{"formula": "tetragonal N1 Nb1 O1", "sg": "I4₁md", "xc": "r²SCAN", "length of lattice vector a [Å]": 3.916, "unit-cell parameter c [Å]": 10.30, "mass per unit volume [g/cm^3]": 5.170, "average nearest-neighbor distance [Å]": 1.937, "average distance between Nb and its 5 nearest neighbours [Å]": 1.996}
{"formula": "TiPdGe", "sg": "P31m", "case": "Si substituting for Pd, 1 in 9", "xc": "r²SCAN", "length of lattice vector a [Å]": 6.523, "unit-cell parameter c [Å]": 3.791, "average distance from the dopant site to its 4 nearest neighbors [Å]": 2.566, "relative change in mean atomic volume [%]": -0.158}
{"formula": "1T-PtSe2", "sg": "P-3m1", "case": "Ti substituting for Pt, 1 in 9", "xc": "r2SCAN+D3(BJ)", "length of lattice vector a [Å]": 3.681, "unit-cell parameter c [Å]": 5.550, "average distance from the dopant site to its 6 nearest neighbors [Å]": 2.569, "relative change in mean atomic volume [%]": 3.413}
{"formula": "trigonal Ga2 O9 Sr3 Ta1", "sg": "P3̄m1", "xc": "r²SCAN", "length of lattice vector a [Å]": 5.550, "unit-cell parameter c [Å]": 6.855}
{"formula": "Ta2WMoP4", "sg": "P-6m2", "xc": "r²SCAN", "length of lattice vector a [Å]": 3.273, "unit-cell parameter c [Å]": 13.01, "mass per unit volume [g/cm^3]": 10.54, "average nearest-neighbor distance [Å]": 2.479, "smallest interatomic separation [Å]": 2.466}
{"formula": "monoclinic S5 Te3 V2 W2", "sg": "Pm", "xc": "r2SCAN+D3(BJ)", "length of lattice vector a [Å]": 5.707, "unit cell dimension b [Å]": 3.287, "unit-cell parameter c [Å]": 13.28}
{"formula": "hexagonal Gd2O3", "sg": "P-3m1", "xc": "GGA-PBEsol", "length of lattice vector a [Å]": 3.702, "unit-cell parameter c [Å]": 5.835}
{"formula": "rhombohedral C1 Nb2 Sb1", "sg": "R3̄m", "xc": "r²SCAN", "length of lattice vector a [Å]": 3.349, "unit-cell parameter c [Å]": 20.03}
{"formula": "PbGe2Br6", "sg": "C2/m", "xc": "r2SCAN+rVV10", "length of lattice vector a [Å]": 17.26, "unit cell dimension b [Å]": 4.107, "unit-cell parameter c [Å]": 8.083, "mass per unit volume [g/cm^3]": 4.894, "average nearest-neighbor distance [Å]": 2.823, "conventional unit cell angle β [degrees]": 99.87}
{"formula": "trigonal Li1 Na1 Te2 Zn1", "sg": "P3m1", "case": "Rb_Na defect, 1 in 9", "xc": "r²SCAN", "length of lattice vector a [Å]": 4.476, "unit-cell parameter c [Å]": 7.753, "average distance from the dopant site to its 9 nearest neighbors [Å]": 3.571, "relative change in mean atomic volume [%]": 2.494}
{"formula": "orthorhombic Hg1 Pb1 Sr1", "sg": "Cmc2₁", "case": "La_Sr defect, 1 in 8", "xc": "r²SCAN", "length of lattice vector a [Å]": 5.056, "unit cell dimension b [Å]": 8.750, "unit-cell parameter c [Å]": 8.271, "average distance from the dopant site to its 14 nearest neighbors [Å]": 3.657, "relative change in mean atomic volume [%]": -0.118}
{"formula": "Ti4NbGa3", "sg": "I4/mcm", "xc": "GGA-PBEsol", "length of lattice vector a [Å]": 10.11, "unit-cell parameter c [Å]": 4.992, "mass per unit volume [g/cm^3]": 6.422, "average nearest-neighbor distance [Å]": 2.613, "smallest interatomic separation [Å]": 2.496}
{"formula": "IrSF", "sg": "R3m", "case": "Sb substituting for S, 1 in 16", "xc": "r2SCAN+D3(BJ)", "length of lattice vector a [Å]": 3.365, "unit-cell parameter c [Å]": 14.65, "average distance from the dopant site to its 3 nearest neighbors [Å]": 2.528, "relative change in mean atomic volume [%]": 1.011}
{"formula": "rhombohedral Bi1 Cl6 Li2 Tl1", "sg": "R3̄", "case": "Na_Li defect, 1 in 6", "xc": "GGA-PBEsol", "length of lattice vector a [Å]": 6.644, "unit-cell parameter c [Å]": 22.61, "average distance from the dopant site to its 6 nearest neighbors [Å]": 2.751, "relative change in mean atomic volume [%]": 1.881}
{"formula": "LaInZnTe3", "sg": "P21/m", "xc": "GGA-PBEsol", "length of lattice vector a [Å]": 9.493, "unit cell dimension b [Å]": 4.386, "unit-cell parameter c [Å]": 9.882, "mass per unit volume [g/cm^3]": 5.818, "average nearest-neighbor distance [Å]": 2.932, "conventional unit cell angle β [degrees]": 103.1}
{"formula": "monoclinic Ge3 Si9 Sn4", "sg": "Pm", "xc": "r²SCAN", "length of lattice vector a [Å]": 7.079, "unit cell dimension b [Å]": 4.074, "unit-cell parameter c [Å]": 13.46}
{"formula": "cubic Ba2 Ge1 O6 Zr1", "sg": "Fm3̄m", "xc": "r²SCAN", "length of lattice vector a [Å]": 8.087}
{"formula": "FeSi2", "sg": "P4/mmm", "case": "Na substituting for Fe, 12.5% Na", "xc": "r²SCAN", "length of lattice vector a [Å]": 2.751, "unit-cell parameter c [Å]": 5.125, "average distance from the dopant site to its 8 nearest neighbors [Å]": 2.538, "relative change in mean atomic volume [%]": 5.741}
{"formula": "monoclinic La2 O6 Pd1 Sc1", "sg": "C2/m", "xc": "r²SCAN", "length of lattice vector a [Å]": 10.04, "unit cell dimension b [Å]": 5.572, "unit-cell parameter c [Å]": 5.654}
{"formula": "triclinic Ag1 Cs2 Nb1 S4", "sg": "P1̄", "case": "Au_Ag defect, 1 in 4", "xc": "HSE", "length of lattice vector a [Å]": 14.48, "unit cell dimension b [Å]": 5.964, "unit-cell parameter c [Å]": 14.48, "average distance from the dopant site to its 4 nearest neighbors [Å]": 2.526, "relative change in mean atomic volume [%]": -0.503}
{"formula": "tetragonal Ga1 N4 P1 Zn2", "sg": "I4̄", "xc": "GGA-PBEsol", "length of lattice vector a [Å]": 4.458, "unit-cell parameter c [Å]": 8.495, "mass per unit volume [g/cm^3]": 5.654, "average nearest-neighbor distance [Å]": 1.787, "smallest interatomic separation [Å]": 1.663}
{"formula": "trigonal C6 Mo1 Si2 W3", "sg": "P3m1", "xc": "r²SCAN", "length of lattice vector a [Å]": 3.112, "unit-cell parameter c [Å]": 17.07}
{"formula": "Ba3LaRu2O9", "sg": "P63/mmc", "case": "N substituting for O (6-fold site), 1 in 18", "xc": "r²SCAN", "length of lattice vector a [Å]": 5.961, "unit-cell parameter c [Å]": 15.08, "average distance from the dopant site to its 2 nearest neighbors [Å]": 1.908, "relative change in mean atomic volume [%]": 1.112}
{"formula": "LaYPd4Al2", "sg": "P-6m2", "case": "Zn substituting for Al, 1 in 8", "xc": "r²SCAN", "length of lattice vector a [Å]": 4.391, "unit-cell parameter c [Å]": 9.434, "average distance from the dopant site to its 6 nearest neighbors [Å]": 2.650, "relative change in mean atomic volume [%]": -0.190}